First-principles data

compound & space group & system & method & remark & result \\
\hline
Sc2AlN3 & Imm2, orthorhombic & - & PW91 & doubtful: it includes the strain energy of another functional's geometry & enthalpy of formation -1.5 eV per atom \\
Ti2CuAl & Pmmm, orthorhombic & - & MACE-MPA-0 (machine-learned potential) & without LO-TO splitting & ω_max(Γ) 314 1/cm \\
sulphur & P3_221, trigonal & under an applied pressure of 3 GPa & LDA & - & harmonic average of the effective mass of holes over crystal directions 0.339 m_e \\
Hf3InN4 & Pm-3m, cubic & - & PET-OMat-S (machine-learned potential) & - & enthalpy of formation -1.2 eV per atom \\
K2NiF4-type strontium orthostannate & I4/mmm, tetragonal & - & CHGNet 0.3.0 (machine-learned potential) & - & cell volume per atom 15 Å³ per atom \\
In8SeSTe6 & Cmm2 & - & PBE0 & - & computed band-gap energy 1.1 eV \\
ordered Hg0.5Zn0.5Se & P3m1, trigonal & +1.2% uniaxial deformation along [1-100] & Stillinger-Weber (force field) & - & cell volume per atom 25 Å³ per atom \\
BaMgSe2 & R-3m, rhombohedral & under an applied pressure of 4 GPa & GGA-PBE & without LO-TO splitting & ω_max(Γ) 247 1/cm \\
CaMgRb2F6 & Fm-3m, cubic & +0.5% uniaxial deformation along [001] & HSE06@PBE & - & computed band-gap energy 8.9 eV \\
ordered WS0.5Se1.5 & - & 2D sheet & PBE+SOC & doubtful & CBM depth below vacuum 3.9 eV \\
zirconium germanate & P-42_1m, tetragonal & - & rigid-ion Morse (force field) & - & isotropic shear modulus μ (Hill approximation) 140.2 GPa; aggregate Young's modulus Y (VRH) 357.8 GPa; C11 382.0 GPa; C12 224.2 GPa; C13 158.3 GPa; C33 558.2 GPa \\
Ru2CoSn & P4_2/mmc, tetragonal & - & GGA-PBEsol & - & magnetic moment 0.6 μ_B/atom \\